HSE06 hybrid DFT predicts that Ba3OS2 in P-3m1 (+0.8% uniaxial strain along [1-100]) has an average transverse strain of -0.283 %.

r2SCAN meta-GGA predicts that Al1 Ge1 Mn2 in I4mm (uniaxially strained by +1% along [110]) has an average transverse strain of -0.214 %.

DFT (PBEsol) predicts that Gd1 O4 V1 in P4/nbm (uniaxially strained by -2% along [110]) has an average transverse strain of 0.625 %.

r2SCAN meta-GGA gives InGaAlAs3 in P3m1 (+1.5% uniaxial strain along [0001]) an average transverse strain of -0.300 %.

r2SCAN meta-GGA gives W8Hg in I4/mmm (+2.4% uniaxial strain along [001]) an average transverse strain of -0.786 %.

r2SCAN meta-GGA gives Si4C3Ge in I-42m (+1.6% uniaxial strain along [001]) an average transverse strain of -0.377 %.

r2SCAN meta-GGA gives Al2 In1 N3 in P-3m1 (uniaxially strained by -0.8% along [11-20]) an average transverse strain of 0.181 %.

r2SCAN meta-GGA predicts that Cu2CdSnTe4 in I-42m (+1.6% uniaxial strain along [001]) has an average transverse strain of -0.592 %.

r2SCAN meta-GGA gives Al1 Ga1 P2 in P3m1 (uniaxially strained by +3% along [11-20]) an average transverse strain of -0.689 %.

r2SCAN meta-GGA gives Al1 P1 in P4_2/mnm (uniaxially strained by -3% along [001]) an average transverse strain of 0.933 %.

r2SCAN meta-GGA predicts that Pb1 Si1 Sn2 in I-42d (uniaxially strained by -2% along [110]) has an average transverse strain of 0.498 %.

r2SCAN meta-GGA predicts that Ga2 P1 Sb1 in P3m1 (uniaxially strained by -1% along [1-100]) has an average transverse strain of 0.213 %.

r²SCAN+D3(BJ) gives ZrTi2Se6 in P-3m1 (-3.6% uniaxial strain along [1-100]) an average transverse strain of 0.823 %.

r2SCAN meta-GGA predicts that RuAl2 in I4/mmm (+1.5% uniaxial strain along [001]) has an average transverse strain of -0.406 %.

r2SCAN meta-GGA predicts that dhcp Pd in P63/mmc (+1.6% uniaxial strain along [11-20]) has an average transverse strain of -0.706 %.

r2SCAN meta-GGA predicts that Ag2 Mg1 Se4 Sn1 in P-42m (uniaxially strained by +1.5% along [001]) has an average transverse strain of -0.625 %.